YScPd2 (110) in P4/mmm, 4.7 Å slab by MS-PBEl (remark: doubtful: it includes the strain energy of another functional's geometry) => γ_surf 1.04 J/m2
half-Heusler TiNiSb (110), 6.2 Å slab by vdW-DF-C09 => work function 4.09 eV